- C30H26Co3O16 (space group P-1, No. 2): r2SCAN+rVV10 net magnetisation M of the isolated layer 3 μB per formula unit, monolayer thickness between outermost atomic centers 15.35 angstrom, bulk layer spacing d 11.46 angstrom, distance of closest approach between atoms of different layers 2.35 angstrom